Calculated properties

formula  symmetry  experimental value  functional  diffusion Monte Carlo cohesive energy [eV per atom]
Be10Al2C5N2  R3m  -  diffusion Monte Carlo on cohesion (with LDA's fixed nodes)  5.18
(C3H7ON)(CH4ON2)3  P-1  -  diffusion Monte Carlo on cohesion (with LDA's fixed nodes)  4.23
KAgF6  R-3  -  diffusion Monte Carlo on cohesion (with LDA's fixed nodes)  2.28
RbScO2  P63/mmc  -  diffusion Monte Carlo on cohesion (with LDA's fixed nodes)  5.57
Be4SiN4  Pmm2  -  diffusion Monte Carlo on cohesion (with LDA's fixed nodes)  5.41
ScHS  P-6m2  -  diffusion Monte Carlo on cohesion (with LDA's fixed nodes)  4.60
KBrO3  R3m  -  diffusion Monte Carlo on cohesion (with LDA's fixed nodes)  2.69
altaite (PbTe)  -  cohesive energy 465 kJ/mol (heats of formation)  diffusion Monte Carlo on cohesion (with LDA's fixed nodes)  3.25
SiSe2  Ibam  SiSe2 (phase not stated): cohesive energy 3.61 eV per atom (heats of formation)  diffusion Monte Carlo on cohesion (with LDA's fixed nodes)  3.78
PbFCl-type CaHBr  -  -  diffusion Monte Carlo on cohesion (with LDA's fixed nodes)  3.44
LiCaAlAs2  P3m1  -  diffusion Monte Carlo on cohesion (with LDA's fixed nodes)  3.52
orthorhombic LaYO3  -  -  diffusion Monte Carlo on cohesion (with LDA's fixed nodes)  7.18
orthorhombic SiS2  -  cohesive energy 4.21 eV per atom (heats of formation)  diffusion Monte Carlo on cohesion (with LDA's fixed nodes)  4.28
bromellite (BeO)  -  cohesive energy 6.0403 eV per atom (hexagonal, 0 K)  diffusion Monte Carlo on cohesion (with LDA's fixed nodes)  6.08
β-Li3N  P63/mmc  -  diffusion Monte Carlo on cohesion (with LDA's fixed nodes)  2.84
Be3As2  P42/nmc  -  diffusion Monte Carlo on cohesion (with LDA's fixed nodes)  3.33
1T-ZrS2  -  cohesive energy 5.98 eV per atom (heats of formation)  diffusion Monte Carlo on cohesion (with LDA's fixed nodes)  5.70
YZrO2N  Pnma  -  diffusion Monte Carlo on cohesion (with LDA's fixed nodes)  7.22
Ca2YSbO6  P21/c  -  diffusion Monte Carlo on cohesion (with LDA's fixed nodes)  5.71
BeB2  F-43m  -  diffusion Monte Carlo on cohesion (with LDA's fixed nodes)  5.10
NH4Cl phase III  -  NH4Cl (solid, Pm-3m): cohesive energy 1780 kJ/mol, or 3.075 eV per atom (standard enthalpy of atomisation)  diffusion Monte Carlo on cohesion (with LDA's fixed nodes)  3.28
ClO2F  P-1  -  diffusion Monte Carlo on cohesion (with LDA's fixed nodes)  1.93
cubic perovskite BaZrO3  -  -  diffusion Monte Carlo on cohesion (with LDA's fixed nodes)  6.85
anti-K2NiF4-type Ca4P2O  -  -  diffusion Monte Carlo on cohesion (with LDA's fixed nodes)  4.25